In2NiPd (Pmm2, No. 25) / DFT-HSE06 (remark: doubtful: it includes the strain energy of another functional's geometry) / relative energy vs. Pmmm ordering 1.500 meV per atom
GeNi2O4 (Fd-3m, No. 227), at 7.5 GPa / MACE-MPA-0 (machine-learned potential) / cell volume per atom 10.0 Å³/atom
1T-S2Ti (P-3m1, No. 164) / DFT (LDA) / near-Fermi-level density of states (DOS, window half-width ≈ 0.2 eV) 0.183 states/eV per atom / ⟨v_F⟩ 2.838 10⁵ m/s
Bi2S2Se (R3m, No. 160) / rev-vdW-DF2 / cell volume per atom 27.0 Å³/atom
AlIrY (P-62m, No. 189) / SevenNet-l3i5 (machine-learned potential) / C44 27.39 GPa / Hill-averaged Poisson ratio 0.420 / longitudinal sound velocity v_l (polycrystalline) 4.115 km s⁻¹ / v_t (polycrystal) 1.526 km s⁻¹ / Debye temperature (elastic) 191.8 K
BiZnPTe (R-3m), -1% biaxial strain in the (0001) plane / HSE06+D3 / calculated E_gap 0.82 eV
AlGa3PSb3 (Pmm2, No. 25) / DFT-r2SCAN / reciprocal of the direction-averaged inverse hole effective mass 0.116 m0
CdSc2Zr (P4/mmm, No. 123), +2.25% biaxial strain in (001), no Poisson relaxation / DFT-r2SCAN / avg. NN distance r_NN 3.159 angstrom / shortest Zr–neighbor distance in the first coordination shell 3.233 angstrom / maximum first-shell bond length around zirconium 3.372 angstrom
Sr2CuN2O8 (C2/m) / DFT-r2SCAN (remark: doubtful) / m_e* 3.86 m0
Cu4FeS5 (I-4, No. 82) / DFT (LDA) (remark: doubtful: it includes the strain energy of another functional's geometry) / formation energy -0.31 eV per atom
C22H24Te4 (P-1, No. 2) / TASK / reciprocal of the direction-averaged inverse hole effective mass 3.575 m0
NbRuCoTi (F-43m) / DFT-r2SCAN (remark: not the ground state) / bulk modulus K 208 GPa